DFT results

Cd4SSe3 (space group Pm), (001) in-plane biaxial strain of -1.6% | DFT-PBEsol | average volume per atom: 26.8 A^3/atom
LiBaInSb2 (space group I-4m2) | DFT-r2SCAN | heat of formation: -0.84 eV atom⁻¹
GaBAs2 (space group P-4m2), P = 9 GPa | DFT-HSE06 | theoretical Eg: 1.03 eV
GaInScY (space group F-43m) | r2SCAN+D3(BJ) | average volume per atom: 22.3 A^3/atom
Si5CGe4 (space group I-4m2) | rMS-RPBEl | DOS near EF (about ±0.2 eV): 0.033 states/eV per atom
CuAlTi2 (space group P4/mmm), in the unit cell of Ti2AlAg | DFT-HSE06 | DOS near EF (about ±0.2 eV): 0.441 states/eV per atom | spin polarisation of the electronic states near the Fermi level: 16.98 % | maximum atom-resolved spin moment: 0.883 μ_B
HgK2Se2 (space group I4/mmm) | PET-OMat-S (machine-learned potential) | bulk elastic modulus: 13 GPa
Al4InP5 (space group R3m), P = 1.5 GPa | DFT-HSE06 | average volume per atom: 21.1 A^3/atom
TlOsOCl4 (space group C2/m), (100) in-plane biaxial strain of +1% | r2SCAN+rVV10 | maximum distance from Os to its first-shell neighbors: 1.859 Å | strain perpendicular to the (100) plane: -0.979 %
LiAgCu (space group Imm2) | SOGGA | average volume per atom: 13.7 A^3/atom
Lu2PdAg (space group P4/mmm) | DFT-r2SCAN | ρ: 11.13 g cm⁻³ | mean nearest-neighbour (NN) spacing: 2.990 Å | a-axis length: 3.476 Å | cell parameter along the c axis: 6.965 Å | mean distance between the lutetium site and the 14 closest atoms: 3.212 Å
PbPt2Sc (space group Fm-3m) | DFT-HSE06 | heat of formation: -0.83 eV atom⁻¹
NiPtLa2N (space group P4/mmm) | DFT-HSE06 | theoretical Eg: 0.00 eV
Zn2Co3Ta (space group P4/mmm) | HSEsol (remark: doubtful: the cell isn't fully relaxed; without LO-TO splitting) | highest optical phonon frequency at Γ: 285 cm⁻¹
Pt (space group Fm-3m), +3% axial strain along [001] at fixed cross-section | MEAM (force field) | elastic strain energy: 14.11 meV atom⁻¹ | uniaxial tensile stress (negative in compression): 9.676 GPa
KRbIn2As2O (space group Cm) | TASK (remark: doubtful) | harmonic mean of the directional hole effective masses: 0.657 m_0
Al2Ga3InSb6 (space group C222) | optB88-vdW (remark: doubtful: it includes the strain energy of another functional's geometry) | heat of formation: -0.16 eV atom⁻¹
Ti2CuZn (space group I4/mmm) | PET-OMat-S (machine-learned potential) | average volume per atom: 15.0 A^3/atom
MnRb2Cl5Br (space group I4mm) | SCAN+rVV10 | net magnetization: 0.33 μB/atom
TaRb2SCl5 (space group I4mm) | DFT-r2SCAN | heat of formation: -1.88 eV atom⁻¹
ε-Ag3Sn (space group Pmmn), +2% biaxial strain in the (001) plane | DFT-PBEsol | lowest optical phonon frequency at Γ (imaginary shown as negative): 63.92 cm⁻¹
SnGe5N8 (space group F-43m) | DFT-r2SCAN | electron effective mass: 0.18 m_0
InAg2Ca (space group P4/mmm) | DFT-r2SCAN | average volume per atom: 22.2 A^3/atom
TiV2SiC4 (space group P3m1) | DFT-r2SCAN | ρ: 4.070 g cm⁻³ | mean nearest-neighbour (NN) spacing: 1.928 Å | a-axis length: 3.183 Å | cell parameter along the c axis: 10.50 Å | mean distance between the vanadium site and the 4 closest atoms: 1.946 Å
Al2Zn3Y (space group P6/mmm) | r2SCAN+SOC | heat of formation: -0.27 eV atom⁻¹
NbAsS (space group Immm) | r2SCAN+D3(BJ)+SOC | DOS near EF (about ±0.2 eV): 0.775 states/eV per atom
ScTi2N3 (space group Immm) | BEEF-vdW | DOS near EF (about ±0.2 eV): 0.367 states/eV per atom
AgPdCa (space group Imma), in the unit cell of CaPdCu | optPBE-vdW | theoretical Eg: 0.00 eV
Zn2Mg3S4Te (space group P1) | DFT-PBEsol | isotropic aggregate VP: 5.088 km s⁻¹ | vt (polycrystal): 2.487 km s⁻¹ | θD from elastic constants: 293.2 K
TaGaO4 (space group C2/m) | DFT-r2SCAN (remark: without LO-TO splitting) | highest optical phonon frequency at Γ: 938 cm⁻¹
Sr2OPo (space group P4/nmm), under +1.5% shear between [001] and [110] | RS-DDH | theoretical minimum direct band gap: 2.956 eV
AlPt2Co2 (space group C2/m) | DFT-PBEsol | isotropic aggregate VP: 4.847 km s⁻¹ | vt (polycrystal): 2.357 km s⁻¹ | θD from elastic constants: 335.9 K